First-principles data

Task: estimate the PBEsol on rescaled r2SCAN geometries result for (111) cleavage through a layer of substitutional Zn on Cu sites in copper (Fm-3m, no. 225) (Γ_Zn = 4.52 nm⁻² (1 per 4 primitive 2D cells), cell charge q = 0, cleaved between atomic planes spaced by 2.06 Å) (remark: not checked against measurements).
Answer: change in rigid work of separation per Zn atom relative to the pure crystal -0.25 eV, rigid-block cohesive strength estimated at the separation of maximum traction in r2SCAN 22.2 GPa and estimated change in peak cohesive stress (σ_max − σ_max,pure)/σ_max,pure at the r2SCAN peak-traction opening -6.2 %

Q: What does rev-vdW-DF2 on r2SCAN+rVV10 geometries give for one calcium adatom on free-standing graphene bearing a Stone-Wales defect (remark: the same calculation in r2SCAN+rVV10 missed its lab check)?
A: The Eb at the lowest-energy site, relative to the free atom (positive = bound) is 2.00 eV, the energy at the penetration transition state, referenced to the free atom is 5.75 eV, the energy relative to an adatom on the pristine sheet at its deepest site is -1.09 eV and the energy relative to an adatom on the pristine sheet at the transition state for passing through is 6.67 eV.

Task: estimate the B2GP-PLYP-D3(BJ)//ωB97X-D3(BJ) result for the gas-phase dissociation Cu(hfac)(vtms) → Cu(vtms) + hfac (hfac: hexafluoroacetylacetonato, vtms: vinyltrimethylsilane) (remark: not checked against measurements).
Answer: bond dissociation energy D_0 5.52 eV

Q: What does r2SCAN give for interstitial O in amorphous In-Ga-Zn-O with an In:Ga:Zn atomic ratio of 2:3:1 (charge -2, as an oxide ion, with O bonded to Ga at 1.96 Å, In at 2.14 Å, In at 2.14 Å) (remark: a learned potential made the glass)?
A: The highest harmonic vibrational frequency of the defect atoms (host fixed) is 535 cm-1 and the net Bader charge of that oxygen atom is -1.31 e.